DFT results

With HSE06, we obtain for hexagonal Sr2(CN2)F2 (P6_3/mmc) a calculated least direct gap of 5.04 eV.
With r²SCAN, we obtain for orthorhombic In2GaN3 (indium gallium nitride) (Pna2_1) a calculated band gap of 0.6 eV.
With r²SCAN, we obtain for orthorhombic SrNb2Se4 (strontium niobium selenide) (P2_12_12_1) a calculated band gap of 0.8 eV.
Calculations on CuAl2TaN4 (P-3m1) with r²SCAN yield a net moment of 0.0 μB per atom.